[r2SCAN+rVV10] a regular Si-O bond near the interface of amorphous Y2O3 on amorphous SiO2, 0.7 Å into the amorphous SiO2 from interface 1, total charge 0, reaction: among the atoms of Si-O + a free H atom, a step that breaks Y-O, Y-O and Si-O and forms Y-O, Y-O, Y-O and O-H (remark: one path at one site in one model; a more direct path may be much lower; an end point may not be fully relaxed; may include a change elsewhere in the stack; not checked against measurements): energy of the transition state relative to the neutral site alone and a free H atom = 1.05 eV
[r2SCAN+rVV10 on rescaled rev-vdW-DF2 geometries] N out-diffusion at the Mo(100) surface, N_sub → N_ads at 1.3 atoms nm⁻², minimum-energy sites, subsurface site taken within the first 2.15 Å (remark: the same calculation in rev-vdW-DF2 missed its lab check; run without spin, though it may be magnetic): overall barrier (without zero-point energy) = 2.04 eV
[r2SCAN] Zr-doped Σ19(331)[11̄0] symmetric tilt GB of fcc Cu, one impurity atom per 1.11 nm² (remark: only its sign was checked against measurements): Rice-Wang change in the work of separation per solute atom (negative if embrittling) (solute at its most stable site on either fracture surface) = 0.20 eV, change in the work of separation per area (solute at its most stable site on either fracture surface) = 0.03 J/m²
[HSE06] magnesium oxide MgO, titanium substituting for magnesium paired with fluorine substituting for oxygen, charge 0, spin 3/2, about Cs symmetry, nucleus: O with 6 Mg at 2.10 to 2.13 Å, 3.58 Å from the atom with the most spin, mean of 2 alike: isotropic ¹⁷O hyperfine coupling a = -4.41 MHz, axial ¹⁷O hyperfine coupling b (A∥ = a + 2b) = -0.47 MHz, quadrupole coupling eQVzz/h of ¹⁷O = 0.39 MHz, field-gradient asymmetry η = 0.35, net spin on the atom (in its Voronoi cell) = 0.010 electrons, net s spin on the atom (in its PAW sphere) = 0.001 electrons
[RPBE on r2SCAN geometries] Ta4N3 (I4/mmm), Be on Ta's site, vacancy-ordered rock-salt structure, the lowest of the inequivalent sites (remark: not checked against measurements): solution energy (against bulk Be and bulk Ta) = 1.08 eV
[CCSD(T)//ωB97X-D3(BJ)] ligand redistribution CrO₂Cl₂(g) + SiH(CH₃)₃(g) → CrH(O)₂Cl(g) + SiCl(CH₃)₃(g) (remark: not checked against measurements; its basis overbinds saddles with such heavy atoms, so the barrier is probably too low): activation enthalpy at 298 K (from separated reactants, singlet path) = 61.3 kJ/mol
[PBEsol] nickel silicide NiSi₂ (Fm3̄m, No. 225), chlorine atoms randomly occupying silicon lattice sites, defect-to-lattice-site ratio 5.8:100, corresponding to 9% of the silicon positions (remark: many defects may have changed form on relaxing): shortest distance from Cl to the nearest Cl = 2.82 Å, shortest distance from Cl to the nearest Ni = 2.15 Å, shortest distance from Cl to the nearest Si = 2.13 Å, shortest distance from Ni to the nearest Ni = 3.02 Å, shortest distance from Ni to the nearest Si = 2.16 Å, shortest distance from Si to the nearest Si = 2.35 Å
[rev-vdW-DF2] HCOOH on CO-precovered Ru(101̄5) (8.9 CO/nm²), slab area 1.35 × 10⁻¹⁴ cm² per cell (remark: this method missed its lab check on clean surfaces; the layer rearranges into a higher form than its reference, and a lower one may exist; the search may have missed a lower arrangement of the layer): adsorption energy (negative if bound) = -0.92 eV
[harmonic transition-state theory on rev-vdW-DF2] the reaction N2H4* + F* → NH2NH* + HF* on Ir(211) precovered with 12.8 F per nm², 1.09 nm² cell (remark: this method missed its lab check on clean surfaces' barriers; the layer rearranges into a higher form than its reference, and a lower one may exist): log10 of the forward rate constant in s⁻¹ (200 °C, per site at unit coverages) = 1.4, log10 of the forward rate constant in s⁻¹ (300 °C, per site at unit coverages) = 3.5, log10 of the forward rate constant in s⁻¹ (400 °C, per site at unit coverages) = 5.0
[HSE06] O interstitial near the amorphous Al₂O₃/amorphous InGaZnO₄ interface, 4.4 Å inside a-InGaZnO₄ from interface 1, coordinated by 2 O (q = +2) or by 2 Ga and 1 Zn (q = -2) (remark: one site in one model; a metastable level; the glass itself may hold the carrier; the defect moves or rebonds away from this site; not converged with the cell's size; this method missed its lab check; includes rebonding): mass-weighted displacement ΔQ between the charge states (0/-1) = 7.9 amu^½ Å
[r2SCAN on HSE06 geometries] m-O₂Zr, nitrogen substituting for oxygen paired with nitrogen substituting for oxygen, charge +2, spin 1, on the O site with 3 Zr at a mean 2.09 Å and the O site with 3 Zr at a mean 2.09 Å, about C1 symmetry, nucleus: O with 3 Zr at 2.07 to 2.12 Å, 2.67 Å from the atom with the most spin (remark: the ground state is unsure): quadrupole coupling eQVzz/h of ¹⁷O = -0.79 MHz, net spin on the atom (in its Voronoi cell) = 0.025 electrons
[HSE06] diamond-cubic Ge (Fd-3m), Ag on Ge's site (remark: an unsure finite-size correction; unreliable, as a larger cell changes the relaxation energy greatly; this method missed its lab check on levels): relaxation energy (electron capture at charge 0) = 0.15 eV